Simulation summary

YAuSTe [R-3m] by HSE12 → Debye temperature from elastic constants 181.7 K
Sc2MoAl2Ga [C2/m], +1.8% shear, axes [010] and [100] by r2SCAN → theoretical Eg 0.00 eV
La2AuAg3 [Pmm2], external pressure of 2 GPa by LDA → electronic density of states near the Fermi level (within about 0.2 eV) 0.839 states/eV per atom
Pd2AuInSn [P3m1] by r2SCAN → electronic density of states near the Fermi level (within about 0.2 eV) 0.394 states/eV per atom, intraband plasma frequency ωp (isotropic average) 6.261 eV, unscreened plasma energy in the basal plane 6.806 eV, bare c-axis plasma frequency ωp,c 4.995 eV, (ρλ)_avg over directions 11.22 10⁻¹⁶ Ω m², ρλ figure of merit for basal-plane transport 10.15 10⁻¹⁶ Ω m²
SrPbSe2 [P4/mmm] by r2SCAN0 → cell volume per atom 29.9 Å^3/atom
Zn2PBr [I-42d], -1.5% [001] uniaxial strain by PBEsol → cell volume per atom 22.8 Å^3/atom
ZnC4H4S4 [C2] by optB88-vdW → theoretical Eg 2.27 eV
cubic CdO2 [Pa-3] by r2SCAN → minimum optical phonon frequency ω_min at the Γ point (imaginary modes negative) 80.46 1/cm, direction-averaged lattice contribution to the thermal conductivity at 300 K 10.02 W/m-K, mean κ_lat of the monoisotopic crystal at T = 300 K 10.21 W/m-K
F [Cmce] by rVV10 (remark: doubtful: it relaxed to a cell whose proportions differ from the given one's by over 8%) → theoretical Eg 2.36 eV
Y2MoO6 [I-42m] by PET-OMat-S (machine-learned potential) → Hill shear modulus 44.43 GPa, VRH-averaged elastic modulus E 118.7 GPa, elastic stiffness c11 153.1 GPa, elastic stiffness c12 104.4 GPa, elastic stiffness c13 91.14 GPa, elastic stiffness c33 207.8 GPa
GeSiO4 [Cmmm], -2% biaxial strain in the (001) plane by HSE06+BSE → refractive index at 589 nm including excitonic effects 1.917
LaPdBi2 [P4/nmm] by r2SCAN → electronic density of states near the Fermi level (within about 0.2 eV) 0.625 states/eV per atom